Q: What does DFT-LDA give for Nb₃HfN₄ [Pmm2, #25] ((010) in-plane biaxial strain of -1.5%)?
A: The density of states within about 0.2 eV of the Fermi level is 0.360 states/eV per atom.

Task: estimate the GGA-PBEsol result for CdCuS₂ [C2/m, #12].
Answer: density of states within about 0.2 eV of the Fermi level 0.336 states/eV per atom and mean Fermi velocity 5.386 10⁵ m/s

Q: What does GGA-PBEsol give for TiMnY₂O₆ [P4/mmm, #123]?
A: The density of states within about 0.2 eV of the Fermi level is 0.310 states/eV per atom.

Q: What does GGA-PBEsol give for a free-standing 2D crystal of chromium antimony trisulfide (under an in-plane biaxial strain of +2.4%)?
A: The density of states within about 0.2 eV of the Fermi level is 0.500 states/eV per atom, the spin polarisation near the Fermi level is 94.62 %, the largest spin moment on one atom is 2.740 μB, the energy relative to the unstrained cell is 4.774 meV/atom and the mean in-plane stress, positive in tension is 1.390 N/m.

Q: What does LAK give for TlGeN₂ [P6₃/mmc, #194]?
A: The density of states within about 0.2 eV of the Fermi level is 0.305 states/eV per atom.

Q: What does GGA-PBEsol give for ordered TiSi₀.₅Ge₀.₅ [P2/m, #10] (uniaxial [100] strain of -1.2%)?
A: The density of states within about 0.2 eV of the Fermi level is 0.559 states/eV per atom, the mean Fermi velocity is 3.583 10⁵ m/s, the energy relative to the unstrained cell is 1.186 meV/atom and the uniaxial stress, positive in tension is -1.920 GPa.

Q: What does GGA-PBE give for VTiZrSi₃ [Amm2, #38] (applied [001]–[010] shear of +1.5%)?
A: The density of states within about 0.2 eV of the Fermi level is 0.476 states/eV per atom.

Task: estimate the r²SCAN result for rock-salt indium antimonide.
Answer: density of states within about 0.2 eV of the Fermi level 0.611 states/eV per atom and mean Fermi velocity 9.771 10⁵ m/s

Q: What does GGA-PBEsol give for Hf2AgCd [P4mm]?
A: The density of states within about 0.2 eV of the Fermi level is 0.380 states/eV per atom, the mean Fermi velocity is 5.256 10⁵ m/s, the shear modulus (Hill average) is 51.63 GPa, the Young's modulus (Hill average) is 135.0 GPa, the elastic constant C11 is 191.0 GPa and the elastic constant C12 is 57.57 GPa.

Q: What does GGA-PBEsol give for ferrous chloride [R3̄m, #166]?
A: The density of states within about 0.2 eV of the Fermi level is 0.758 states/eV per atom, the mean Fermi velocity is 1.598 10⁵ m/s, the spin polarisation near the Fermi level is -100 % and the largest spin moment on one atom is 3.422 μB.
In the lab, it shows an ordered moment of 4.4 μB (hexagonal, for Fe, neutron diffraction).

Q: What does DFT-LDA give for NiIrPt₂Si₄ [Pm, #6]?
A: The density of states within about 0.2 eV of the Fermi level is 0.256 states/eV per atom.

Q: What does r²SCAN give for germanium carbide [P6̄m2, #187]?
A: The density of states within about 0.2 eV of the Fermi level is 0.343 states/eV per atom and the mean Fermi velocity is 10.55 10⁵ m/s.

Q: What does GGA-PBE give for Ni₆CoMn [P4/mmm, #123]?
A: The density of states within about 0.2 eV of the Fermi level is 1.158 states/eV per atom, the spin polarisation near the Fermi level is -66.11 % and the largest spin moment on one atom is 3.375 μB.

Q: What does GGA-PBEsol give for TaNbN2 [P-6m2] (+3.6% biaxial strain in the (10-10) plane)?
A: The density of states within about 0.2 eV of the Fermi level is 0.179 states/eV per atom, the mean Fermi velocity is 4.171 10⁵ m/s, the energy relative to the unstrained cell is 53.96 meV/atom and the mean in-plane stress, positive in tension is 22.24 GPa.

Task: estimate the GGA-PBEsol result for Li₂Sb [P4/nmm, #129].
Answer: density of states within about 0.2 eV of the Fermi level 0.254 states/eV per atom

Q: What does GGA-PBE give for Ga₂In₂N₃Sb [P3m1, #156]?
A: The density of states within about 0.2 eV of the Fermi level is 0.167 states/eV per atom.

Task: estimate the GGA-PBE result for D022 Pd₃Ta [I4/mmm, #139].
Answer: density of states within about 0.2 eV of the Fermi level 0.369 states/eV per atom and mean Fermi velocity 5.196 10⁵ m/s

Q: What does r²SCAN give for Cd₃B₂Sn₃C₂ [P6̄m2, #187] ((0001) in-plane biaxial strain of -0.8%) (remark: doubtful)?
A: The density of states within about 0.2 eV of the Fermi level is 0.242 states/eV per atom.

Task: estimate the GGA-PBEsol result for NaCl-type lanthanum antimonide.
Answer: density of states within about 0.2 eV of the Fermi level 0.151 states/eV per atom and mean Fermi velocity 5.108 10⁵ m/s

Q: What does GGA-PBEsol give for Ta₄N₅ [I4/m, #87] ((110) in-plane biaxial strain of +1%)?
A: The density of states within about 0.2 eV of the Fermi level is 0.174 states/eV per atom, the energy relative to the unstrained cell is 4.491 meV/atom and the mean in-plane stress, positive in tension is 6.612 GPa.

Task: estimate the DFT-LDA result for BiPb₂AsS₆ [C2/m, #12].
Answer: density of states within about 0.2 eV of the Fermi level 0.613 states/eV per atom

Q: What does GGA-PBEsol give for Fe3Sn [P63/mmc] (spins alternating (0001) planes)?
A: The density of states within about 0.2 eV of the Fermi level is 1.010 states/eV per atom, the largest spin moment on one atom is 1.976 μB and the energy relative to the ferromagnetic start is 160.8 meV per Fe atom.
Experiment gives Fe3Sn (D0_19, P63/mmc) an ordered moment of 2.27 μB (for Fe, 77 K).

Task: estimate the GGA-PBEsol result for ZnGaCu [Pmmm, #47].
Answer: density of states within about 0.2 eV of the Fermi level 0.288 states/eV per atom and mean Fermi velocity 10.75 10⁵ m/s

Q: What does optB88-vdW give for NbVN₂ [P6̄m2, #187] (remark: doubtful)?
A: The density of states within about 0.2 eV of the Fermi level is 0.148 states/eV per atom.